Computed values

Q: What does r2SCAN give for As₂SeSn₃ in Immm?
A: The volumetric mass density is 6.55 g/cm^3, the formation energy ΔE_cp relative to the most competing phases is 59 meV atom⁻¹, the cohesive energy is 3.15 eV/atom and the electronic density of states at the Fermi level N(E_F) is 0.41 per eV per atom.

Task: estimate the r2SCAN result for CoHoSb in F-43m.
Answer: volumetric mass density 9.00 g/cm^3, formation energy ΔE_cp relative to the most competing phases 286 meV atom⁻¹ and electronic density of states at the Fermi level N(E_F) 0.92 per eV per atom